GeTcO4 (Cmmm)
functional: HSE
calculated least direct gap: 2.73 eV
density: 6.40 g/cm³
energy above competing phases: 25 meV/atom

GaCuBaP2 (P21/c, No. 14)
functional: r²SCAN
calculated least direct gap: 0.20 eV

CuLaTe2 (P21/c, No. 14), NM calculation
functional: r²SCAN
density: 6.70 g/cm³
cohesive energy: 4.28 eV/atom

SeO2 (selenium dioxide) (Cccm, No. 66)
functional: HSE
calculated band gap: 5.21 eV

Ti5CO5 (C2/m, No. 12)
functional: r2SCAN+rVV10
volume: 10.1 Å³/atom

W2Mn2O9 (C2/c, No. 15)
functional: HSE
calculated band gap: 2.35 eV

orthorhombic lanthanum rhodate
functional: HSE
magnetic moment: 0.00 μB/atom

VMgBaF6 (P2/m, No. 10)
functional: r2SCAN+U
largest atomic moment: 2.17 μB
magnetisation: 0.00 T
lead of parallel spins over the best other order: -67 meV per magnetic atom

VNiTe2 (Pmna, No. 53), double counting: fixed, bands: pbesol, kelvin: 600
functional: PBEsol+DMFT at 600 K with a fixed double counting, paramagnetic
paramagnet's gap by DMFT: 0.0 eV
mass enhancement by DMFT: 1.46
electronic heat capacity coefficient γ by DMFT, per formula unit: 9.1 mJ/(mol K²)
paramagnet's largest lasting local moment along one axis by DMFT: 0.55 μB
largest instantaneous local moment along one axis by DMFT: 2.01 μB

RuTi2LaNa2O9 (P-3c1, No. 165)
functional: r2SCAN+U
density: 5.12 g/cm³
energy above competing phases: 15 meV/atom

V2SiO4 (Pnma, No. 62)
functional: r2SCAN+U
shear modulus: 69 GPa
Young's modulus: 178 GPa

Y3Si (Cmcm, No. 63)
functional: r²SCAN
magnetic moment: 0.00 μB/atom

Fe2Ge2O3Cl8 (P-3, No. 147)
functional: r2SCAN+U+rVV10
calculated least direct gap: 2.22 eV
calculated band gap with spin-orbit coupling: 1.97 eV

WNi2O5 (P-1, No. 2)
functional: r2SCAN+U
density: 7.12 g/cm³
energy above competing phases: 121 meV/atom

MnFeB (P4/mbm)
functional: r²SCAN
magnetic moment: 1.70 μB/atom

ZrGaSc2MgN5 (P3m1, No. 156)
functional: r²SCAN
bulk modulus: 192 GPa